{"formula": "CuIn3P2Te2", "sg": "No. 115", "xc": "r²SCAN+rVV10", "atomic volume [Å^3/atom]": 27.6}
{"formula": "Sr2ZnO3", "sg": "No. 62", "xc": "r²SCAN", "atomic volume [Å^3/atom]": 14.6}
{"formula": "Cd0.257Zn0.743Se", "sg": "F-43m", "case": "random alloy", "xc": "r²SCAN+rVV10", "atomic volume [Å^3/atom]": 23.8}
{"formula": "Sn5O2(PO4)2", "sg": "No. 2", "xc": "r²SCAN", "atomic volume [Å^3/atom]": 17.5}
{"formula": "Fe5Ni3", "sg": "Cmmm", "xc": "r²SCAN", "atomic volume [Å^3/atom]": 11.4}
{"formula": "MgGexSi1−xAs2 (x = 0.75)", "sg": "No. 122", "case": "randomly substituted solid solution", "xc": "r²SCAN", "atomic volume [Å^3/atom]": 24.3}
{"formula": "In6.25Ga0.75Te10", "sg": "No. 155", "case": "randomly substituted solid solution", "xc": "r²SCAN+rVV10", "atomic volume [Å^3/atom]": 35.8}
{"formula": "BaLaIr", "sg": "No. 166", "xc": "r²SCAN+rVV10", "atomic volume [Å^3/atom]": 37.7}
{"formula": "Hf2NbTe2", "sg": "No. 139", "xc": "r²SCAN+rVV10", "atomic volume [Å^3/atom]": 24.0}
{"formula": "AlxB1−xN (x = 0.867)", "sg": "No. 186", "case": "randomly substituted solid solution", "xc": "r²SCAN", "atomic volume [Å^3/atom]": 9.8}
{"formula": "CuSbTe", "sg": "No. 12", "xc": "r²SCAN+rVV10", "atomic volume [Å^3/atom]": 27.9}
{"formula": "ordered Mg0.25Zn0.75Se", "sg": "No. 215", "xc": "r²SCAN", "atomic volume [Å^3/atom]": 23.6}
{"formula": "RbTlPbS2", "sg": "No. 12", "xc": "r²SCAN+rVV10", "atomic volume [Å^3/atom]": 32.5}
{"formula": "(AlxCo1−x)2O3 (x = 0.9375)", "sg": "No. 167", "case": "randomly substituted solid solution", "xc": "r²SCAN", "atomic volume [Å^3/atom]": 8.5}
{"formula": "monoclinic copper germanium sulphide", "sg": "No. 9", "xc": "r²SCAN", "atomic volume [Å^3/atom]": 18.3}
{"formula": "CaPdAs", "sg": "No. 62", "xc": "r²SCAN", "atomic volume [Å^3/atom]": 21.5}